[PBE] thortveitite-type cadmium pyroarsenate (C2/m, no. 12), (001) in-plane biaxial strain of +1.5%, no out-of-plane cell relaxation: calculated band gap = 1.47 eV
[HSE06@PBE] monoclinic In3Ga3S2Se4 (Cm, no. 8): calculated band gap = 1.45 eV